Simulation summary

crystal & symmetry & functional & result \\
\hline
LaMn$_4$O$_{10}$B$_3$ & No. 8 & r2SCAN+U & nearest neighbours (B–O) 1.37 Å; nearest neighbours (Mn–O) 2.10 Å; nearest neighbours (La–O) 2.30 Å \\
CeNa$_5$S$_4$ & No. 71 & r2SCAN+rVV10 & nearest neighbours (Na–S) 2.69 Å; nearest neighbours (Ce–S) 2.87 Å \\
ZnRa$_2$P$_2$ & No. 72 & r2SCAN+rVV10 & nearest neighbours (Zn–P) 2.51 Å; nearest neighbours (Ra–Zn) 3.28 Å \\
Ti$_3$AgTe$_6$ & No. 148 & r2SCAN+rVV10 & nearest neighbours (Ti–Te) 2.76 Å; nearest neighbours (Ag–Te) 2.91 Å \\
Pd$_8$BBi$_2$ & No. 12 & DFT (r2SCAN) & nearest neighbours (Pd–B) 2.06 Å; nearest neighbours (Pd–Pd) 2.72 Å; nearest neighbours (Pd–Bi) 2.81 Å \\
Tl2VF5 & C2/c & r2SCAN+U & nearest neighbours (V–F) 1.91 Å; nearest neighbours (Tl–F) 2.65 Å \\
MnBaSi$_2$S$_6$ & No. 15 & DFT (r2SCAN) & nearest neighbours (Si–S) 2.08 Å; nearest neighbours (Mn–S) 2.56 Å; nearest neighbours (Ba–S) 3.13 Å \\
KCrUO$_9$N & No. 14 & DFT (r2SCAN) & nearest neighbours (N–O) 1.21 Å; nearest neighbours (Cr–O) 1.58 Å; nearest neighbours (U–O) 1.78 Å; nearest neighbours (K–O) 2.72 Å \\
Pt$_6$CrNb & No. 123 & DFT (r2SCAN) & nearest neighbours (Nb–Pt) 2.77 Å; nearest neighbours (Pt–Pt) 2.77 Å; nearest neighbours (Cr–Pt) 2.79 Å \\
Sn$_4$Zn$_3$CuSr$_2$ & No. 115 & DFT (r2SCAN) & nearest neighbours (Zn–Sn) 2.62 Å; nearest neighbours (Cu–Sn) 2.70 Å; nearest neighbours (Sr–Sn) 3.48 Å \\
CsLiEu2O4 & Cmcm & DFT (r2SCAN) & nearest neighbours (Li–O) 1.97 Å; nearest neighbours (Eu–O) 2.29 Å; nearest neighbours (Cs–O) 3.08 Å \\
Zn$_2$AgSr$_6$ & No. 12 & DFT (r2SCAN) & nearest neighbours (Zn–Zn) 2.39 Å; nearest neighbours (Ag–Zn) 2.87 Å; nearest neighbours (Sr–Zn) 3.21 Å; nearest neighbours (Sr–Ag) 3.33 Å \\